DFT results

| Crystal | Space group | System | Theory | Remark | log10 of the equilibrium association constant K = [XY]/([X][Y]) in dilute solution at 100 °C (pair and free-solute concentrations per host atom) | log10 of the equilibrium association constant K = [XY]/([X][Y]) in dilute solution at 400 °C (pair and free-solute concentrations per host atom) |
|---|---|---|---|---|---|---|
| Ru | #194 | S-F pair (S on the Ru site, F displaced off-centre within a vacant Ru site), supercell size: 96 sites | r2SCAN | not checked against measurements; may include binding to the vacancy beside F; the two sharing one site, which wasn't tried, may be lower; the interaction reaches far, so further shells and periodic images may matter; only an order of magnitude, with no vibrational entropy | 19.1 | 10.6 |
| Mo | #229 | substitutional Ru-Ru pair on Mo sites, supercell size: 108 sites | RPBE on rescaled r2SCAN geometries | not checked against measurements; only an order of magnitude, with no vibrational entropy | 2.2 | 1.6 |
| Al | #225 | substitutional Cu-Cu pair on Al sites, supercell size: 108 sites | PBEsol on rescaled r2SCAN geometries | not checked against measurements; may not be converged with the k-mesh; only an order of magnitude, with no vibrational entropy | 1.5 | 1.2 |